Calculated properties

4H-SiC (space group P6_3mc), B_C–Be_Si complex, 4H polytype, charge -1, on the C site with 4 Si at 1.89 Å and the Si site with 4 C at 1.89 to 1.90 Å, atom: B with 3 Si at 1.92 Å and 1 Be at 2.49 Å, part of the defect / r2SCAN meta-GGA / B Bader charge q (ground state): -1.88 e
MoSi2 (space group I4/mmm), B at a vacancy trap on the Mo sublattice, B coordinated by 4 Si and 3 Mo / r2SCAN meta-GGA / net Bader charge of boron: -2.23 e / B Bader volume: 13.0 Å³
pristine β-Si3N4(0001), B atom (bonded to 4 H and B; 1.8 Å above the adsorbate-free surface's top heavy atom) of intact adsorbed B2H6, 0.67 nm⁻² coverage / r2SCAN on r2SCAN+rVV10 geometries (remark: the surface is metastable, as it has a lower form; at best metastable, as a reacted form is lower) / ground-state QTAIM charge of B: 1.84 e / B Bader charge (core-hole state, incl. hole charge): -0.04 e / Bader electrons gained by the adsorbate upon core-hole creation (overestimates the charge transfer): 0.28
h-BN (space group P63/mmc), O on N's site next to Si on B's site, at the measured lattice, charge 0, atom: B with 2 N at 1.42 to 1.44 Å and 1 O at 1.44 Å, 1.4 Å from the defect / r2SCAN meta-GGA / B Bader charge q (ground state): 2.26 e / B Bader charge variation ΔQ with respect to the perfect lattice: 0.04 e
Mo (space group Im-3m), cleavage along a (100) plane decorated with B interstitials, B at the cleaved surface after relaxation, B areal density 2.52 nm⁻², i.e. 1 per 4 in-plane primitive cells, uncharged cell, interlayer spacing 1.58 Å at the cut / r2SCAN meta-GGA (remark: r2SCAN probably overstates the clean faces' magnetism) / net Bader charge of boron: -0.92 e / minimum B-Mo distance: 2.251 angstrom / vertical position of B with respect to the outermost host atom (positive outward): 0.69 angstrom
clean Ta(110) surface, B atom (in BCl; bonded to Cl, and to 4 Ta of the surface) of reacted BCl3 (split into BCl (on Ta) and 2 × Cl (on Ta)), 0.81 nm⁻² coverage / r2SCAN on r2SCAN+rVV10 geometries (remark: other products may be lower) / ground-state QTAIM charge of B: -0.13 e / B Bader charge (core-hole state, incl. hole charge): -0.92 e / Bader electrons gained by the adsorbate upon core-hole creation (overestimates the charge transfer): 1.35
Zr (space group P63/mmc), interstitial B, most stable site, B next to 6 Zr / r2SCAN meta-GGA / net Bader charge of boron: -2.15 e / B Bader volume: 15.9 Å³
NbAl3 (space group I4/mmm), B at a vacancy trap on the Al sublattice, minimum-energy Al position, B coordination: 4 Nb + 8 Al / r2SCAN meta-GGA / net Bader charge of boron: -0.98 e / B Bader volume: 14.3 Å³
substitutional B on the Mo site in amorphous MoN, average over sites / r2SCAN meta-GGA (remark: a learned potential made the glass) / B Bader charge: 1.57 e / Bader volume of B: 4.2 Å³ / on-site magnetic moment of B: 0 μB / separation of the boron atom from its closest neighbor: 1.44 angstrom
zinc-blende GaAs (space group F-43m), B on Ga's site next to Zn on Ga's site, charge -1, atom: B with 4 As at 2.15 to 2.18 Å, part of the defect / r2SCAN meta-GGA / B Bader charge q (ground state): 0.24 e
one boron atom introduced into the amorphous Ta4N5 structure, in one cell, at the most stable site, with nearby atoms N 1.44, N 1.44, N 1.47, Ta 2.55, Ta 2.56, Ta 2.77, Ta 2.85, Ta 3.01 Å away / r2SCAN meta-GGA (remark: a most stable site has a host atom moved to another place, and a lower one may have been missed; a learned potential made the glass) / Bader effective charge of B: 2.20 e / approximate partial volume of B: 1.1 Å³ / greatest distance moved by a host atom (one of the tantalum atoms): 1.99 angstrom